First-principles data

PBEsol predicts that Al4NiPt2Cu in No. 47 has a bulk modulus of 173 GPa.
PBEsol predicts that HgIn4Se3 in No. 31 has a bulk modulus of 34 GPa.
PET-OMat-S (machine-learned potential) predicts that Au3Ni4 in No. 139 has a bulk modulus of 162 GPa.
HSE06 gives BiMg2Li2As in No. 115 a bulk modulus of 42 GPa.